Computed values

With r2SCAN+rVV10, we obtain for K3NaV2O7 in C2/m, monoclinic a theoretical E_g^dir of 3.92 eV.

With PBE0, we obtain for Tm3ScTe6 in C2/m a formation energy from the elements of -1.58 eV/atom.

Calculations on Tc2C in P-31m, trigonal with time-dependent LDA yield a position of the main maximum of −Im(1/ε) in TD-DFT of 28.4 eV.

Calculations on Rb2ThF6 in P-62m, hexagonal with HSE06 yield a theoretical bandgap of 8.73 eV.

With PBEsol, we obtain for LuAu in Cmcm, orthorhombic an electrical resistivity of a square nanowire 8 nm wide at 300 K of 29.4 μΩ-cm.

With r2SCAN, we obtain for MgSi2O5 in Ccc2, orthorhombic a net magnetization of 0.00 μ_B/atom.

With HSE06, we obtain for KLaSe3 in Pmmn, orthorhombic a theoretical bandgap of 2.03 eV.

Calculations on Pb4OSe3 in P21/m, monoclinic with r2SCAN+rVV10 yield a net magnetization of 0.00 μ_B/atom.

With PBE, we obtain for BaAu2GeSe4 in I222 a smallest principal value of the conduction-band effective mass tensor of 0.45 m_0, an electron effective mass in the heaviest direction of 0.64 m_0, a m*_DOS,e of 0.52 m_0, an interband spacing to the next-higher band at the electron band edge of 1.60 eV, a minimum interband spacing to the next-higher band over near-edge electron states of 1.42 eV and an effective hole mass m_h* along the direction of smallest mass of 0.33 m_0.

With r2SCAN, we obtain for Ca4GeN4 in P21/c, monoclinic a clamped-ion dielectric permittivity ε(∞) of 5.48, a min ω_opt(Γ) of 92 1/cm and a highest zone-centre phonon wavenumber with the longitudinal-optical (LO) correction of 703 1/cm.

With r2SCAN+rVV10, for the best-conducting or the mean polarisation, we obtain for barium diazenide in C2/c, monoclinic (wavelength: 633, thickness: 10) a lowest plasmon energy for the electric field along the most conductive direction or averaged over directions of 2.68 eV.

Calculations on α-gallium(III) fluoride (temperature: 300) with PBEsol yield a phonon thermal conductivity κ_ph in the best heat-conducting direction at 300 K (Boltzmann transport, PBEsol functional) of 11.74 W/(m K), a smallest eigenvalue of the κ_lat tensor at T = 300 K (PBEsol) of 7.92 W/(m K), a ratio of highest to lowest directional phonon thermal conductivity at 300 K calculated with PBEsol of 1.5, an average lattice thermal conductivity of the isotopically pure crystal at 300 K (BTE, PBEsol) of 9.22 W/(m K), a mean relative phonon linewidth at 300 K (BTE, PBEsol) of 2.3 % and a Λ_50 (PBEsol phonon BTE, 300 K) of 20.6 nm.

Calculations on CdCN2 in I-4m2 with r2SCAN yield a formation energy from the elements of 0.05 eV/atom.

Calculations on LiNiZn in Imm2, orthorhombic with phonons alone in PBEsol, at 300 K yield a 300 K mean free path of conduction electrons of 16.0 nm.

Calculations on La2IrI in P-3m1 with r2SCAN+rVV10 yield a net magnetization of 0.00 μ_B/atom.

Calculations on Sr3Ti3O6(BO3)2 in P-62m, hexagonal with r2SCAN yield a formation energy from the elements of -3.20 eV/atom.